Calculated properties

| crystal | system | functional | remark | ²⁹Si a_iso [MHz] | ²⁹Si anisotropic HFCC A_aniso (A∥ = A_iso + 2A_aniso) [MHz] |
|---|---|---|---|---|---|
| β-silicon nitride | Si-site Fe (FeSi), charge +1, spin 5/2, about Cs symmetry, nucleus: Si with 4 N at 1.72 to 1.74 Å, 3.03 Å from the atom with the most spin, mean of 4 alike | PBEsol on HSE06 geometries | a state with opposed spins is lower; not HSE06's ground state; not a gapped ground state in this method; the isotropic part lacks core polarization | -4.44 | -0.61 |